DFT results

Task: estimate the r2SCAN result for LuGa3O6 (C2/c).
Answer: volume 11.5 Å³ per atom

Q: What does HSE06 give for BeCN2 (Cc, No. 9)?
A: The computed direct band gap is 5.14 eV.

Q: What does r²SCAN+rVV10 give for CBi2 (P4/mmm, No. 123)?
A: The volume is 26.3 Å³ per atom.

Q: What does r²SCAN+U+rVV10 give for NiIrCl5 (C2/c, No. 15)?
A: The computed direct band gap is 1.84 eV.

Task: estimate the r2SCAN result for Mg2Co (Fm-3m).
Answer: modulus of rigidity 11 GPa and Young modulus 31 GPa

Q: What does r2SCAN give for CaTiSe2 (Pmmn, No. 59)?
A: The computed electronic band gap is 0.00 eV.

Q: What does HSE06 give for CsTaS4 (P-1, No. 2)?
A: The magnetization M is 0.00 μB/atom.

Task: estimate the r²SCANh result for β-Mg3Sb2.
Answer: magnetization M 0.00 μB/atom

Task: estimate the HSE06 result for MoAuAsS (R3m).
Answer: computed direct band gap 1.04 eV

In experiments on HfN (Fm-3m), the work function is 3.7 eV.
Q: What does r2SCAN give for the (10-10) surface of HfN (P63/mmc)?
A: The WF is 3.92 eV.

Task: estimate the r2SCAN result for RuCu3Si3 (P6_3/mmc, No. 194).
Answer: computed electronic band gap 0.00 eV

Task: estimate the r2SCAN result for Zr2MnCoSi2 (P2_1/m, No. 11).
Answer: bulk modulus B0 140 GPa

Task: estimate the r2SCAN result for a (0001) slab of Hf2ZrNi9 (R-3m, No. 166) (spin-restricted).
Answer: WF 4.60 eV

Task: estimate the G0W0@r²SCAN result for Si(BF4)2F2 (I-4m2, No. 119).
Answer: computed minimum direct gap minus fundamental gap from G0W0, excluding exciton binding 0.00 eV

Task: estimate the r²SCAN+rVV10 result for TiP3N6 (P2_1/c, No. 14).
Answer: heat of formation -0.78 eV/atom

Task: estimate the r²SCAN+U result for CrTiO4 (I4_1md, No. 109).
Answer: magnetization M 0.33 μB/atom